{"formula": "AlP3", "case": "(10-11)-oriented film, about 10 Å thick, with Ge for the outermost Al", "xc": "DFT (LDA)", "electron work function [eV]": 4.6}
{"formula": "IrPt", "sg": "I41/amd", "case": "(001) surface, 15.5 Å film", "xc": "DFT (PBEsol)", "electron work function [eV]": 5.8}
{"formula": "CHf4N", "sg": "I4_1md, no. 109", "case": "(100) facet, 3.8 Å film", "xc": "BEEF-vdW", "electron work function [eV]": 3.9}
{"formula": "Ni2PdPt", "case": "(11-20)-oriented film, about 8 Å thick", "xc": "BEEF-vdW", "electron work function [eV]": 5.0}
{"formula": "Ga2In2S3Te3", "case": "P substituting for S (P(S)) (site 1 of 3) in a sheet, 1 in 6", "xc": "DFT (PBEsol)", "remark": "doubtful", "electron work function [eV]": 5.5}
{"formula": "AlNbTiW", "sg": "P4mm, no. 99", "case": "(110) facet, 9.2 Å film", "xc": "r²SCAN+D3(BJ)-ATM", "electron work function [eV]": 4.7}
{"formula": "Au3Mg5", "sg": "I4/mcm, no. 140", "case": "(101) facet, 11.9 Å film", "xc": "r²SCAN+SOC", "electron work function [eV]": 3.8}
{"formula": "CrV5", "sg": "Cmmm, no. 65", "case": "(100) facet, 10.4 Å film", "xc": "DFT (PBEsol)", "electron work function [eV]": 4.9}
{"formula": "PtPd4Cu4", "sg": "I4/mmm", "case": "(100) surface, 8.0 Å film", "xc": "hybrid DFT (HSE06)", "electron work function [eV]": 4.8}
{"formula": "ReSeTe", "case": "As substituting for Se (As(Se)) (site 1 of 2) in a sheet, 1 in 12", "xc": "DFT (PBEsol)", "remark": "doubtful", "electron work function [eV]": 4.8}
{"formula": "CaCo4In6", "sg": "I-42m, no. 121", "case": "(001) facet, 9.5 Å film", "xc": "DFT (r2SCAN)", "electron work function [eV]": 4.5}
{"formula": "MgZr2", "sg": "C2/m", "case": "(10-11) surface, 8.2 Å film", "xc": "DFT (LDA)", "electron work function [eV]": 4.0}
{"formula": "AgIr2Mg6", "sg": "P-3m1, no. 164", "case": "(10-10) facet, 7.9 Å film", "xc": "r²SCAN+rVV10", "electron work function [eV]": 3.9}
{"formula": "Ni3Rh2", "case": "(001)-oriented film, about 13 Å thick ({110} on the underlying cubic axes), with Co for the outermost Ni", "xc": "hybrid DFT (HSE06)", "remark": "doubtful", "electron work function [eV]": 4.4}
{"formula": "Au3Ca2Sr", "sg": "P4/mmm, no. 123", "case": "(101) facet, 10.3 Å film", "xc": "DFT (r2SCAN)", "electron work function [eV]": 3.0}
{"formula": "WPt3Cu2", "sg": "P4/mmm", "case": "(101) surface, 5.4 Å film", "xc": "DFT (LDA)", "electron work function [eV]": 5.4}
{"formula": "AlLaZn", "sg": "Pnma, no. 62", "case": "(110) facet, 7.9 Å film", "xc": "vdW-DF3-opt1", "electron work function [eV]": 3.3}
{"formula": "tetrataenite (FeNi)", "case": "(110) facet, 8.7 Å film", "xc": "mBEEF", "electron work function [eV]": 4.6}
{"formula": "CaIrPtSi2", "sg": "P4/nmm, no. 129", "case": "(100) facet, 4.1 Å film", "xc": "optB86b-vdW", "remark": "doubtful", "electron work function [eV]": 4.2}
{"formula": "Hf2NiTi", "sg": "P4/mmm, no. 123", "case": "(110) facet, 4.4 Å film", "xc": "DFT (r2SCAN)", "electron work function [eV]": 3.9}
{"formula": "Au3InSc2", "sg": "P-3m1, no. 164", "case": "(10-10) facet, 8.2 Å film", "xc": "r²SCAN+SOC", "electron work function [eV]": 4.0}
{"formula": "ScW", "sg": "P4/nmm, no. 129", "case": "(001) facet, 7.5 Å film", "xc": "DFT (PBEsol)", "electron work function [eV]": 3.0}
{"formula": "ScZrN2", "sg": "R-3m", "case": "(11-20) surface, 4.8 Å film", "xc": "HSE12s", "electron work function [eV]": 2.5}
{"formula": "HfIrSn", "sg": "F-43m, no. 216", "case": "(110) facet, 6.7 Å film", "xc": "optB88-vdW", "electron work function [eV]": 4.0}
{"formula": "AlCo2Si", "case": "(110)-oriented film, about 8 Å thick (on the ordered crystal's own axes), with Zn for the outermost Al", "xc": "DFT (r2SCAN)", "remark": "doubtful", "electron work function [eV]": 5.0}
{"formula": "Au2CaSn2Sr", "sg": "P-3m1, no. 164", "case": "(11-20) facet, 4.8 Å film", "xc": "hybrid DFT (HSE06)", "electron work function [eV]": 3.4}
{"formula": "InPd3", "sg": "P6_3/mmc, no. 194", "case": "(0001) facet, 20.4 Å film", "xc": "DFT (r2SCAN)", "electron work function [eV]": 4.8}
{"formula": "MgPd2", "sg": "Pnma, no. 62", "case": "(001) facet, 12.2 Å film", "xc": "DFT (LDA)", "remark": "doubtful", "electron work function [eV]": 4.2}
{"formula": "Au3InAl", "sg": "P21/m", "case": "(010) surface, 8.5 Å film", "xc": "DFT (LDA)", "electron work function [eV]": 4.7}
{"formula": "RuTa2", "sg": "P4/mmm, no. 123", "case": "(110) facet, 4.5 Å film", "xc": "DFT (r2SCAN)", "electron work function [eV]": 4.5}
{"formula": "BiNbZr3", "sg": "C2/m, no. 12", "case": "(100) facet, 10.9 Å film", "xc": "OFR2", "electron work function [eV]": 3.5}
{"formula": "CGa2Mn2Sc2", "sg": "C2/m, no. 12", "case": "(100) facet, 4.3 Å film", "xc": "hybrid DFT (HSE06)", "electron work function [eV]": 3.8}